First-principles data

When the reaction O-H* + MoOCl4 → O-MoOCl3* + HCl at a full inhibitor layer of trimethoxy(propyl)silane (bound by Si(nPr)(OMe)3 + H* → SiC5H13O2* + CH4O; 2.8 per nm²), less one molecule per cell, on amorphous SiO2 with 4.1×10¹⁴ OH/cm² (1.45 nm² supercell) is calculated with optB88-vdW//r2SCAN+rVV10 (remark: not checked against measurements; one patch of a glass that a learned potential made; the slab has a lower form), the transition-state energy (relative to the separated reactants) is -0.37 eV, the activation barrier (from the adsorbed state) is 0.86 eV, the shift of the transition-state energy by the inhibitor (inhibited less uninhibited surface, each at its best site) is 0.05 eV, the reaction energy (from the separated reactants to the adsorbed products) is -0.71 eV and the reaction energy (from the separated reactants to the separated products) is 0.02 eV.